DFT results

ordered Mg$_{0.8}$Cd$_{0.2}$Sb$_{2}$ (space group I4$_{1}$), temperature: 300; r2SCAN+rVV10; lattice thermal conductivity along c at 300 K by the Boltzmann equation in r2SCAN: 2.57 W/(m K)
Ca3LaIr (space group P4/mmm); r²SCAN; net magnetic moment: 0.0 μB/atom
CsI$_{2}$Cl$_{5}$ (space group P2$_{1}$/m); r2SCAN+rVV10; volume: 33 Å³/atom
Zr$_{3}$GeO$_{8}$ (space group I-42m); r²SCAN; share of the positive part of the expansion at 300 K that modes with a negative Grüneisen parameter cancel, by r2SCAN: 0.00 %; mean linear thermal expansion at 300 K in the full quasi-harmonic approximation by r2SCAN: 6.4 10⁻⁶/K
Er$_{2}$SiO$_{4}$Se (space group Pbcm); HSE06 (remark: 4f levels left out); computed band gap: 3.7 eV
Al$_{2}$BeGeN$_{4}$ (space group I-4); r²SCAN; net magnetic moment: 0.0 μB/atom
lead metaniobate(110) surface (space group C2/c); r²SCAN; surface energy: 0.7 J/m2
tin disulfide (space group Fd-3m); r²SCAN; density: 4.27 g/cm³; energy above competing phases: -79 meV/atom; cohesive energy: 3.54 eV/atom; vs experiment: SnS2 (P-3m1): density = 4.47 g/cm³, cohesive energy = 3.49 eV per atom (heats of formation)
GaInO$_{3}$ (space group P6$_{3}$/mmc), temperature: 300; Boltzmann equation in PET-MAD, on a structure that the potential relaxed and DFT didn't; share of the lattice thermal conductivity that is tunnelling between modes at 300 K by the Boltzmann equation in a learned potential: 1.00 %; share of the heat-carrying phonons' scattering that is by four-phonon collisions at 300 K by the Boltzmann equation in a learned potential: 4.0 %; free path beyond which half of the heat is carried at 300 K by the Boltzmann equation in a learned potential: 89.9 nm; lattice thermal conductivity along a at 300 K by the Boltzmann equation in a learned potential: 24.80 W/(m K); lattice thermal conductivity along b at 300 K by the Boltzmann equation in a learned potential: 24.80 W/(m K); lattice thermal conductivity along c at 300 K by the Boltzmann equation in a learned potential: 18.49 W/(m K)
NiPbNa$_{2}$O$_{4}$ (space group C2/c); r2SCAN+U; density: 6.64 g/cm³; energy above competing phases: 22 meV/atom
MgSc$_{2}$B$_{6}$ (space group P6/mmm); r²SCAN; volume: 10 Å³/atom
VTi$_{2}$ScN$_{2}$ (space group Amm2); r²SCAN; volume: 13 Å³/atom